Simulation summary

Calculations on the MoBr₂ + H → MoBr + HBr reaction with all species adsorbed on Mo(321) with r2SCAN+rVV10//rev-vdW-DF2 (remark: this method puts whole depositions too far uphill) yield an energy of reaction with all species adsorbed separately of 2.64 eV.

With LAK on r2SCAN geometries, we obtain for a Zn atom (bonded to 4 O; 3.40 Å from the defect) at an O vacancy holding one H (charge -1; as H on metal; the missing O was bonded to 2 In, 1 Ga and 1 Zn; nearest metals Zn at 1.6 Å, In at 2.0 Å, In at 2.7 Å, Ga at 3.3 Å and Zn at 3.4 Å) in reduced-density amorphous InGaZnO₄ (ρ = 5.53 g cm⁻³) (remark: such values missed their lab check; a learned potential made the glass; metals trap two of the electrons, and in HSE06 such forms are almost never as stable as charge +1; includes a lasting rearrangement of the glass) a QCC C_Q for Zn-67 of 10.9 MHz.

Calculations on H atom adsorbed on Ru(0001) at a CN precoverage of 2.0 nm⁻² (1.02 nm² cell) with optB88-vdW//rev-vdW-DF2 (remark: the same calculation in rev-vdW-DF2 missed its lab check on clean surfaces) yield an energy of formation from H₂(g) of -0.53 eV and a ΔE_ads relative to the clean surface (positive = weaker adsorption) of 0.03 eV.

Calculations on the SiF₂ + OH⁺ product channel in the gas-phase dissociation of SiF₂(OH)⁺ with ωB97M-V//ωB97X-D3(BJ) (remark: not checked against measurements) yield a 0 K dissociation energy of 8.06 eV.

With harmonic transition-state theory on rev-vdW-DF2, we obtain for Al(CH₃CH(CH₂)CH₃)3Cl* + Ir(CO)₃* → Al(CH₃CH(CH₂)CH₃)2Cl* + Ir(CH₃CH(CH₂)CH₃)(CO)₃* on the Al/Ir-terminated IrAl(110) surface (remark: this method missed its lab check on barriers; a bond is so stretched that an adsorbate may be little more than its pieces; the barrier may be far too high, as the path may not begin at the reactant's lowest pose; the path may not begin at the reactant's pose) a log10(k_f/s⁻¹) at 200 °C, per site at unit coverages of -2.6, a log10(k_f/s⁻¹) at 300 °C, per site at unit coverages of -0.1 and a log10(k_f/s⁻¹) at 400 °C, per site at unit coverages of 1.6.

Calculations on AlMe2Cl adsorbed on fluorinated monoclinic HfO2(-111), with 18.3 F per nm² (coverage 0.76 per nm², intact) with r2SCAN+rVV10 (remark: not checked against measurements; counts from the monomer, though the vapour can be largely dimers; the surface is metastable, as it has a lower form; a bond of the surface opens) yield an energy of adsorption, negative when adsorption is favorable of -1.47 eV.

With r2SCAN + SOC, we obtain for BaSb₃ [C2/m] (r2SCAN structure, axes c < b < a) (remark: without dispersion, so weakly bound layers or chains may lie too far apart) a resistivity × mean free path (constant MFP, based on direction-averaged conductivity) of 135 ×10⁻¹⁶ Ω m².

With HSE06 on r2SCAN+rVV10 geometries, we obtain for a parallel bilayer of WS2 in AbA BcB stacking (at -4% biaxial strain, sites lettered from the bottom, anions in capitals) (remark: not checked against measurements) a calculated energy band gap of 2.17 eV.

With HSE06 + Boltzmann transport with a constant relaxation time, we obtain for Nb₃Se₄ [P6₃/m] (r2SCAN structure) (remark: the same calculation in r2SCAN missed its lab check on Hall coefficients for a constant mean free path; the mean Hall coefficient's sign depends on the scattering that is assumed; so anisotropic that a polycrystal's value can lie far from the mean; numerically unsure, as it hardly conducts in one direction) an ordinary R_H at 295 K (H ∥ a, low-field limit, negative if electron-like) of -15.6 ×10⁻¹⁰ m³/C, a low-field ordinary Hall coefficient R_H at 295 K for B ∥ c of 66.0 ×10⁻¹⁰ m³/C and a direction-averaged initial slope dρ_H/dB of the ordinary Hall resistivity at 295 K (negative if electron-like) of 11.6 ×10⁻¹⁰ m³/C.

Calculations on O-deficient monoclinic HfO₂ (P21/c) with 1.56% of O sites vacant and uncompensated (clamped to the polar phase's (001) plane at +2% biaxial strain, in its own lowest orientation, Hf32O63 cell) with r2SCAN+rVV10 yield a mass per unit volume of 10.138 g cm⁻³ and an effective polar phonon frequency of 349 cm-1.

With RPBE on rescaled r2SCAN geometries, we obtain for a freestanding 0.57-nm-diameter nanowire oriented along the [111] direction of ruthenium aluminide [Pm3̄m] (10 atoms per repeat, as Al5Ru5) (remark: not checked against measurements) a formation energy per atom relative to the parent bulk crystal at 0 K of 1.398 eV per atom and a (E − E_bulk)/A at 0 K (A the nominal surface area) of 2.35 J/m^2.

Calculations on Nb adatom on D0_22 Al₃Nb(110) (Al-terminated) (ideal cut, lowest-energy termination) with RPBE + transition-state theory with r2SCAN vibrations (remark: the same calculation in r2SCAN missed its lab check on pure metals' adatoms; its lowest form is Nb on Al's site plus Al adatom; uses lower magnetic states in which it wasn't relaxed) yield a log₁₀(D_∥ / cm² s⁻¹) of the defect at 300 °C, parallel to [1̄10] of -11.9, a lg(δD) for surface mass transport parallel to [1̄10], δD in cm³/s, T = 100 °C, stoichiometric crystal of -49.2, a lg(δD) for surface mass transport parallel to [1̄10], δD in cm³/s, T = 300 °C, stoichiometric crystal of -35.3 and a lg(δD) for surface mass transport parallel to [1̄10], δD in cm³/s, T = 400 °C, stoichiometric crystal of -31.4.

Calculations on a Ga atom (neighbours O at 1.90, 1.90, 1.97 and 2.09 Å; H at 1.56 Å; nearest metal Ga at 2.92 Å; 1.56 Å from the defect) at interstitial H (charge -1; as H on metal; nearest metals Ga at 1.6 Å, Ga at 2.5 Å, Ga at 2.8 Å, Ga at 3.0 Å and Ga at 3.3 Å) in amorphous Ga-Zn oxide (Ga:Zn = 5:1) with r2SCAN ΔSCF (remark: not checked against measurements; a learned potential made the glass; usually not the lowest form at this charge; without the cell's charged background, about 0.2 eV higher per unit of positive charge) yield a Ga 2p chemical shift in binding energy, referenced to the average of all Ga sites in the defect-free film of -0.66 eV.

With harmonic transition-state theory on rev-vdW-DF2, we obtain for the elementary step cyclo[C(CH₂CH₃)(SiCl₂)CHCHCHCH]* ⟶ cyclo[C(CH₂CH₃)(SiCl)CHCHCHCH]* + Cl* on the Ru/Si-terminated (110) facet of RuSi in the CsCl structure (remark: this method missed its lab check on barriers) a decadic logarithm of the forward rate coefficient in s⁻¹ at 200 °C of 6.5, a decadic logarithm of the forward rate coefficient in s⁻¹ at 300 °C of 7.6, a decadic logarithm of the forward rate coefficient in s⁻¹ at 400 °C of 8.3 and a log10 of the reverse reaction rate per site in s⁻¹ at unit coverages and 300 °C of 9.5.

With optB88-vdW//rev-vdW-DF2, we obtain for SiHI₂(ads) on Si-terminated WSi₂(112), tetragonal phase (remark: the same calculation in rev-vdW-DF2 missed its lab check; some starts fell apart, so it may be short-lived) a ΔE_f (vs. HI(g), SiH₄(g), H₂(g)) of -2.80 eV.

Calculations on the reaction Si2H6(g) → Si2H5* + H* (dissociative adsorption) at the two atoms of one dimer (bare Si and bare Si) on clean Si(001)-2x1 with its in-plane lattice constant changed by +3.0% (2.51 nm² cell) with r2SCAN+rVV10 yield a d(Si–Si) at the TS (bond formed) of 2.88 Å, a TS distance between the H and Si atoms that become bonded of 1.61 Å, a TS bond length of the Si–H bond that is cleaved of 1.70 Å and a lower bound on the TS imaginary frequency of 110 cm-1.

Calculations on the reaction CH3* + H* → CH4(g) (recombinative desorption) at two neighbouring top atoms (Ga-CH3 and Ga-H) on otherwise H-terminated GaN(0001) (H on three top atoms in four, 1.05 nm² cell) with RPBE//r2SCAN+rVV10 (remark: not checked against measurements) yield a ΔE_rxn (separated products) of 1.44 eV, an energy of reaction to the adsorbed products (desorption not included) of 1.66 eV and an E_des (product) of -0.22 eV.

Calculations on Co interstitial in hydrogenated amorphous silicon carbonitride (a-SiCN:H, 39 at.% H) (charge +1, mean over cells) with r2SCAN (remark: the glass is a bond-switching model) yield a Co Bader charge, initial configuration of migration of 0.65 e, a total spin magnetic moment at the initial NEB endpoint of 2 μ_B, a shortest interatomic distance to Co in the initial state of migration of 1.81 Å and an initial-state strain energy of the glass matrix for migration of 0.67 eV.

With r2SCAN ΔSCF, we obtain for an O atom (neighbours Ga at 1.88 Å (which has 5 O), Ga at 1.91 Å (5 O), In at 2.02 Å (5 O); 2.51 Å from the defect) at an O vacancy holding one H (charge -1; as H on metal; the missing O was bonded to 2 In and 2 Ga; nearest metals Ga at 1.9 Å, Ga at 2.4 Å, In at 2.5 Å, In at 2.6 Å and In at 2.7 Å) in amorphous indium-gallium oxide (1:2 In:Ga) (remark: not checked against measurements; a learned potential made the glass; metals trap two of the electrons, and in HSE06 such forms are almost never as stable as charge +1; without the cell's charged background, about 0.2 eV higher per unit of positive charge) an O 1s chemical shift in binding energy, referenced to the average of all O sites in the defect-free film of -0.24 eV.

Calculations on the gas-phase ion-pair formation e⁻ + GaCl(NMe2)2 → GaCl(NMe2)⁻ + NMe2⁺ + e⁻ with r2SCAN-D4//ωB97X-D3(BJ) (remark: not checked against measurements; a ground state's spin is unsure; the ion is taken intact, though it has a lower isomer) yield a thermodynamic threshold energy at 0 K of 9.16 eV.

With r2SCAN-D4//ωB97X-D3(BJ), we obtain for the gas-phase DEA channel P(SiH₃)₂ + e⁻ → P(SiH₃) + SiH₃⁻ (remark: not checked against measurements) a thermodynamic threshold energy at 0 K of 1.55 eV.

Calculations on an isolated Ru adatom on W(110) whose top layer contains Zn at a fraction of 1/4 with RPBE (remark: not checked against measurements; the added element's arrangement is assumed) yield an adatom migration barrier for hopping in the most favourable direction of 1.507 eV.

With ωB97M-V/C-PCM//B3LYP-D4, we obtain for the aqueous cleavage of the Si-O bond of SiF3-OB(OH)3⁻ (a cluster model of borosilicate glass) by water (helped by H3PO4) (3 further explicit waters, etchant at 1 mol/L, associative path) (remark: this method missed its lab check) a Gibbs free energy of the reactant complex relative to the separated reactants at 25 °C of -7.9 kJ mol⁻¹, a free energy of the Si–O bond-forming transition state TS1 relative to the isolated reactants at 25 °C of 13.0 kJ mol⁻¹, a relative free energy ΔG of the adduct IM1 at 25 °C (separated reactants taken as zero) of 3.6 kJ mol⁻¹, a ΔG‡(TS2, H transfer) measured from the separated reactants at 25 °C of 20.9 kJ mol⁻¹, a G(INT2, adduct) − G(separated reactants) at 25 °C of -5.1 kJ mol⁻¹ and a Gibbs free energy of TS3 (H transfer) relative to the separated reactants at 25 °C of 9.3 kJ mol⁻¹.

Calculations on polar o-Hf₀.₅Zr₀.₅O₂ with 3.12% of the cations replaced by Cd and 1.56% of the O sites left vacant as compensation (stress-free, one quasi-random Zr16Hf15CdO63 cell, uniform polarization reversal with oxygen crossing the cation planes, through Pbcm) with r2SCAN+rVV10 yield a volume per cation at the transition state of 32.87 Å3 and a calculated energy band gap (at the transition state) of 3.23 eV.